First-principles data

compound, symmetry, system, theory, remark, result
gas-phase dissociative ionization e⁻ + SiH2F(NsBu2) → SiH2(NsBu2) + F⁺ + 2 e⁻, -, -, ωB97M-V//ωB97X-D3(BJ), not checked against measurements, 0 K thermochemical limit for the reaction 24.14 eV
Ca-doped polar orthorhombic Hf0.5Zr0.5O2 (Pca2₁) with Ca on 3.12% of cation sites and charge-compensating vacancies on 1.56% of O sites, -, "(001) film, -1% biaxial strain, one Zr16Hf15CaO63 SQS", GGA-PBEsol, not checked against measurements, "⟨ε^S⟩, static relative permittivity 23.5; static dielectric constant perpendicular to the film plane at constant strain 25.2; mean high-frequency relative permittivity 5.26; long-axis (a) static dielectric constant, strain-clamped 20.5; static dielectric tensor component ε_22 at constant strain 24.7; ε_c at fixed strain (static, polar axis) 25.2"
A-La2O3, -, "V_O, O sublattice position coordinated by 6 La atoms, mean separation 2.73 Å, total spin magnetization 1 μB (charge state +1), 0 μB (charge state 0)", HISS, the host also self-traps holes; such values missed their lab check, "vertical photoluminescence energy for hole capture at charge 0 4.01 eV; vertical optical ionization energy, hole to the valence band, initial charge state +1 5.37 eV"
Ru, P63/mmc, "close-packed steps (A and B in turn) on the (0001) surface, unreconstructed, monatomic height", GGA-PBEsol, not checked against measurements; not converged with the slab's thickness or the k-mesh; not resolved from the numerical error, A in the step energy per length β(w) = β_0 + A/w² (w = terrace width) 208 meV Å
the reaction SiCl* → Cl* + Si* on Si-terminated C54-TiSi2(111), -, -, r²SCAN+rVV10//rev-vdW-DF2, the same calculation in rev-vdW-DF2 missed its lab check, transition-state energy relative to the adsorbed reactant 0.55 eV
otherwise H-covered 4H-SiC(000-1), -, "reaction SiCl2(g) → SiCl2* (addition to dangling bonds; the Si atom bridges the two sites) at two neighbouring top atoms (bare C and bare C), surface supercell of 0.98 nm²", ωB97M-V//r²SCAN+rVV10, not checked against measurements, reaction energy relative to the separated reactants -4.32 eV
gas-phase reaction Sc(OMe)3 + NH3 → Sc(NH2)(OMe)2 + MeOH, -, -, ωB97M-V//PBE0-D3(BJ), not checked against measurements, 298 K reaction enthalpy 71.8 kJ mol⁻¹; reaction free energy at 298 K and 1 bar 68 kJ mol⁻¹; reaction free energy at 500 K and 1 bar 63 kJ mol⁻¹; reaction free energy at 700 K and 1 bar 57 kJ mol⁻¹
"Y–Si co-doped polar o-phase HfO2 (Pca2_1) with Y on 6.25% and Si on 3.12% of cation sites, compensated by vacancies on 1.56% of O sites", -, "σ = 0, single SQS configuration, Hf29Y2SiO63", LDA, not checked against measurements, mean high-frequency relative permittivity 5.03
zinc-blende InP, F-43m, "interstitial P, charge -1, atom: P with 1 P at 2.18 Å and 2 In at 2.46 to 2.50 Å, part of the defect", HSE06 ΔSCF on r²SCAN geometries, "such values missed their lab check, which had only other elements; one k-point can split like atoms by about 0.3 eV", ΔE_B(P 2p) relative to the perfect crystal -1.13 eV
Ni2Al3, P-3m1, "(02-21) surface, outer planes as cut: Ni/Ni/Al/Al2 at depths of 0.0/0.1/0.8/0.9 Å, axes: 4.0 × 4.0 × 4.9 Å", r²SCAN+rVV10//rev-vdW-DF2, not checked against measurements, E_vac − E_F 4.46 eV
Mo3B2, P4/mbm, -, RPBE//rev-vdW-DF2, not checked against measurements, harmonic ΔG of formation at 200 °C -0.402 eV per atom; harmonic ΔG of formation at 300 °C -0.404 eV per atom; harmonic ΔG of formation at 400 °C -0.406 eV per atom
amorphous InGaO_x (In/Ga = 1/1), -, "In atom (bonded to 5 O; 3.55 Å from the defect) at interstitial H (charge -1; as H on metal; nearest metals Ga at 1.8 Å, In at 2.0 Å, In at 2.7 Å, In at 3.1 Å and In at 3.4 Å)", LAK on r²SCAN geometries, "such values missed their lab check, which had only other elements; a learned potential made the glass; usually not the lowest form at this charge; includes a lasting rearrangement of the glass", ¹¹⁵In C_Q -212 MHz
a-WO3 surface (4.1 OH nm⁻²) representing the native oxide of tungsten, -, "H2O adsorbed on a full inhibitor layer of butanethiol (bound by BuSH + OH* → C4H9S* + H2O; 4.1 per nm²), supercell area of 1.46 nm²", transition-state theory on HSE06-D3(BJ)//r²SCAN+rVV10, r2SCAN+rVV10 missed its lab check on layers' densities and losses; one patch of a glass that a learned potential made, Arrhenius activation energy of molecular desorption at 250 °C 0.30 eV; log10(k_des/s⁻¹) for molecular desorption at 150 °C 11.2; log10(k_des/s⁻¹) for molecular desorption at 250 °C 11.9; log10(k_des/s⁻¹) for molecular desorption at 350 °C 12.4; log10(k_des/s⁻¹) for molecular desorption at 450 °C 12.7
gaseous Ir(NH2)2⁺, -, "triplet, cation of: diamidoiridium", ωB97X-D3(BJ), a ground state's spin is unsure, Hirshfeld atomic charge of Ir 0.66 e; charge on each amido ligand (Hirshfeld) 0.17 e; Hirshfeld ρ_s(Ir) 1.58; Hirshfeld spin population of each amido (NH₂) group 0.21
"TiO2 (anatase, 8 f.u. cell, 5 Zr in place of Ti)", -, "single quasirandom P2 supercell at zero stress, a ≤ b along the ideal anatase axes, single-domain state at 0 K with strain held fixed", LDA, the same calculation in r2SCAN+rVV10 missed its lab check, "smallest principal static dielectric constant ε_s,min 17.8; principal static dielectric constant ε_2 (ε_1 ≤ ε_2 ≤ ε_3) 25.0; max. principal static k-value 25.8"
Ir, Fm-3m, "O-O pair (O off-centre on a vacant Ir site), 108-site supercell, 2.29 Å apart, on lattice sites 2.72 Å apart, sharing no host neighbours, one O beside 2 Ir, one O beside 3 Ir", r²SCAN, "this method missed its lab check on indium's pairs in Cu and Ag; may include binding to the vacancy beside O; the interaction reaches far, so further shells and periodic images may matter", binding energy E_b (positive values indicate an attractive interaction) 0.705 eV
gas-phase electron-impact dissociative ionization GeF4 + e⁻ → F⁺ + GeF3 + 2e⁻, -, -, r²SCAN-D4//ωB97X-D3(BJ), not checked against measurements, 0 K thermochemical limit for the reaction 22.69 eV
adsorbate-free amorphous Al2O3, -, "ligand transfer O* + CCl4 → O-CCl3* + Cl*, which hands Cl to a top Al atom (originally bonded to 3 O), cell area 1.11 nm²", transition-state theory on rev-vdW-DF2//r²SCAN+rVV10, not checked against measurements; one patch of a glass that a learned potential made, "common logarithm of the reaction frequency per free site in s⁻¹ at 150 °C, gas supplied at 1 Torr 2.3; common logarithm of the reaction frequency per free site in s⁻¹ at 250 °C, gas supplied at 1 Torr 2.2; common logarithm of the reaction frequency per free site in s⁻¹ at 350 °C, gas supplied at 1 Torr 2.2; log10 k (k in s⁻¹) at 150 °C, starting from the adsorbed state 7.3; log10 k (k in s⁻¹) at 250 °C, starting from the adsorbed state 8.3; log10 k (k in s⁻¹) at 350 °C, starting from the adsorbed state 9.0"
reaction GaFI⁺(g) → GaI(g) + F⁺(g), -, -, ωB97M-V//ωB97X-D3(BJ), not checked against measurements, dissociation energy D_0 12.52 eV
bare rutile GeO2(110), -, surface Ge atom (bonded to 5 O; 1.5 Å below the surface's top heavy atom; one of 6 alike), HSE06 ΔSCF on r²SCAN+rVV10 geometries, "its lab check passed, but had no case like this; a 3p hole stands in for the 3d one; less sure, as electrons probably drifted into a level that the hole pulls down", Ge 3d5/2 photoelectron peak position on a vacuum-referenced binding-energy scale calibrated with one experimental line 39.45 eV; ΔBE(Ge 3d5/2) vs. the substrate peak 0.71 eV
"substrate-free Hf0.5Zr0.5O2 film 2 cation layers thick, cut parallel to the (110) plane of the tetragonal P42/nmc crystal", -, "Miller indices referred to a 3.6 × 3.6 × 5.2 Å cell, alternating Hf and Zr planes, 2 H2O adsorbed per 26 Å² cell on each surface", one-shot HSE06 on r²SCAN+rVV10 orbitals and geometries, the same calculation in r2SCAN+rVV10 missed its lab check, "surface energy (mean of both faces, relative to the crystal and free H2O at 0 K) -0.12 J/m2"
an isolated pair of neutral P and S atoms, -, "lowest electronic state found, spin-unrestricted", scalar-relativistic r²SCAN, -, expectation value of S² at a separation of 0.9 Å 0.77; expectation value of S² at a separation of 1 Å 0.76; expectation value of S² at a separation of 1.1 Å 0.76; expectation value of S² at a separation of 1.2 Å 0.76; expectation value of S² at a separation of 1.3 Å 0.76; expectation value of S² at a separation of 1.4 Å 0.76
cyclo[C(CH)CCHCHCH]* → CHCCHCHCHC* on Si-terminated IrSi(011) (b < a < c), -, -, harmonic transition-state theory on RPBE//rev-vdW-DF2, a much lower path may exist, log10 of the forward rate coefficient in s⁻¹ at 200 °C -8.3; log10 of the forward rate coefficient in s⁻¹ at 300 °C -4.7; log10 of the forward rate coefficient in s⁻¹ at 400 °C -2.2; common logarithm of the rate constant of the back reaction in s⁻¹ at 300 °C 3.5
ZrSiO4, I41/amd, "V_O, charge-state-specific ground-state geometry", DD-r²SCAN, the supercell may bias an open shell's anisotropy; not checked against measurements, "min eig(P_ij), elastic dipole tensor, q = -1, E_F − E_VBM = 0 (positive for expansion) -4.6 eV; second-largest principal value of the elastic dipole tensor P_ij at q = -1 with the Fermi level at the valence band edge (positive sign for expansion) 2.7 eV; maximum principal elastic dipole, charge -1, E_F − E_VBM = 0 (positive for expansion) 3.8 eV"